| compound | space group | functional | result |
|---|---|---|---|
| Y3Cu3Sb4 | I-43d | r2SCAN | nearest neighbours (Cu–Sb) 2.65 Å; nearest neighbours (Y–Cu) 2.93 Å |
| TlBa₆Sb₂I₃ | C2/m | r²SCAN+rVV10 | nearest neighbours (Ba–Sb) 3.42 Å; nearest neighbours (Ba–Tl) 3.45 Å; nearest neighbours (Ba–I) 3.63 Å |